LDA gives neutral antisite aluminum on the niobium sublattice in NbNiCuAl (F-43m) (32-atom cell) a density of states within about 0.4 eV of the Fermi level of 0.482 states/eV per atom. PBEsol gives CuNiAl4Ru4 (P4/m) a density of states within about 0.4 eV of the Fermi level of 0.718 states/eV per atom and an energy of mixing from CuAl2Ru2 and NiAl2Ru2 in the P4/m structure of -3.152 meV/atom. HSE06 gives antimony on the tin site in Ti2Sn (P6_3/mmc) (12.5% Sb) a density of states within about 0.4 eV of the Fermi level of 0.572 states/eV per atom. N12 gives Co2Pd5Ni4 (P2/m) a density of states within about 0.4 eV of the Fermi level of 1.341 states/eV per atom, a spin polarisation near the Fermi level of -50.21 % and a largest spin moment on one atom of 1.763 μB. HSE03 gives Sc4BiSe3 (Pmmm) a density of states within about 0.4 eV of the Fermi level of 0.498 states/eV per atom. r2SCAN gives Mn2CoSi (Pmmm) (remark: doubtful) a density of states within about 0.4 eV of the Fermi level of 0.448 states/eV per atom, a spin polarisation near the Fermi level of 92.89 % and a largest spin moment on one atom of 3.233 μB. PBEsol predicts that lutetium on the yttrium site in YMnCrSi2 (I-4m2) (1 in 5) has a density of states within about 0.4 eV of the Fermi level of 0.924 states/eV per atom, a spin polarisation near the Fermi level of 13.67 %, a net spin moment of the cell of 0.904 μB and a largest spin moment on one atom of 1.883 μB. r2SCAN predicts that Cl substituting for N in Hf2Zr2CN (Cmmm) (1 in 4) has a density of states within about 0.4 eV of the Fermi level of 0.455 states/eV per atom. r2SCAN predicts that Zn substituting for Al (site 2 of 2) in V12Al3Ge (Pmmm) (1 in 6) has a density of states within about 0.4 eV of the Fermi level of 1.278 states/eV per atom. BEEF-vdW gives arsenic on the germanium site (4-fold site) in Y2Pd4GaGe3 (C222) (1 in 9) a density of states within about 0.4 eV of the Fermi level of 0.517 states/eV per atom. r2SCAN+rVV10 gives tungsten on the tantalum site in L12 TaIr3 (Pm-3m) (1 in 8) a density of states within about 0.4 eV of the Fermi level of 0.340 states/eV per atom. mBEEF gives neutral antisite ruthenium on the platinum sublattice in Ru5Pt (P-62m) (36-atom cell) a density of states within about 0.4 eV of the Fermi level of 0.863 states/eV per atom. PBEsol predicts that hafnium on the zirconium site in ScZrF6 (Fm-3m) (1 in 4) has a density of states within about 0.4 eV of the Fermi level of 0.535 states/eV per atom. r2SCAN+SOC gives Si substituting for Ga (site 2 of 3) in Y2IrPd3Ga4 (P-4m2) (1 in 12) a density of states within about 0.4 eV of the Fermi level of 0.499 states/eV per atom. v2-sregTM predicts that Mg5Pd4Ni (P4/mmm) has a density of states within about 0.4 eV of the Fermi level of 0.350 states/eV per atom. r2SCAN predicts that Mo substituting for Sb in Cu3SbSe4 (I-42m) (1 in 4) (remark: doubtful: the average over energy may be far from the value at the Fermi level itself, and can even change the other way) has a density of states within about 0.4 eV of the Fermi level of 0.322 states/eV per atom. PBEsol predicts that platinum on the iron site in Ti3MnFe2 (P4/mmm) (25% Pt) has a density of states within about 0.4 eV of the Fermi level of 0.570 states/eV per atom, a net spin moment of the cell of 0.000 μB and a largest spin moment on one atom of 0.000 μB. r2SCAN gives neutral antisite manganese on the copper sublattice in SrCuMnTe3 (P2_1/m) (24-atom cell) a density of states within about 0.4 eV of the Fermi level of 0.371 states/eV per atom, a spin polarisation near the Fermi level of 91.88 %, a net spin moment of the cell of 22 μB and a largest spin moment on one atom of 4.167 μB. HISS gives a neutral lanthanum vacancy defect (site 1 of 5) in MgLa12In3 (P4/mmm) (32-atom cell) a density of states within about 0.4 eV of the Fermi level of 0.919 states/eV per atom. PBEsol predicts that Pt substituting for Ni in ScNi6Si6 (P6/mmm) (16.7% Pt) has a density of states within about 0.4 eV of the Fermi level of 0.461 states/eV per atom. r2SCAN gives Co6Pd (P-3m1) a density of states within about 0.4 eV of the Fermi level of 0.770 states/eV per atom, a spin polarisation near the Fermi level of -65.80 % and a largest spin moment on one atom of 1.906 μB. HSE06 gives tungsten on the niobium site in TiNbGe (I4/mmm) (1 in 10) a density of states within about 0.4 eV of the Fermi level of 0.403 states/eV per atom. HSE06 predicts that hafnium on the gadolinium site in MgGdAg (P31m) (1 in 9) (remark: not the ground state) has a density of states within about 0.4 eV of the Fermi level of 0.617 states/eV per atom, a spin polarisation near the Fermi level of 2.98 %, a net spin moment of the cell of 63.48 μB and a largest spin moment on one atom of 7.368 μB. BEEF-vdW predicts that Sr substituting for Y in YB2C2 (I4/mcm) (1 in 8) has a density of states within about 0.4 eV of the Fermi level of 0.169 states/eV per atom. LDA predicts that lanthanum on the yttrium site in Mg3Y3Ir2Zn (P31m) (1 in 9) has a density of states within about 0.4 eV of the Fermi level of 0.646 states/eV per atom. PBEsol gives Si substituting for Al in MgSc2Ru4Al (P4/mmm) (1 in 4) a density of states within about 0.4 eV of the Fermi level of 0.960 states/eV per atom. r2SCAN predicts that Cu4AuSn (C2) has a density of states within about 0.4 eV of the Fermi level of 0.270 states/eV per atom. PBEsol gives Cd substituting for Au (site 2 of 3) in BaAu12 (C2/m) (1 in 24) a density of states within about 0.4 eV of the Fermi level of 0.256 states/eV per atom. LDA gives CuNiO2 (I4_122) a density of states within about 0.4 eV of the Fermi level of 0.618 states/eV per atom. PBEsol gives Cr substituting for Al in NbRu2Al (Fm-3m) (1 in 8) a density of states within about 0.4 eV of the Fermi level of 0.259 states/eV per atom, a spin polarisation near the Fermi level of 38.07 %, a net spin moment of the cell of 2.307 μB and a largest spin moment on one atom of 2.230 μB. PBEsol predicts that a neutral hydrogen vacancy defect in γ-VH2 (Fm-3m) (24-atom cell) has a density of states within about 0.4 eV of the Fermi level of 0.496 states/eV per atom. optB86b-vdW predicts that phosphorus on the sulfur site in Ti3S (Cmcm) (1 in 6) has a density of states within about 0.4 eV of the Fermi level of 0.851 states/eV per atom.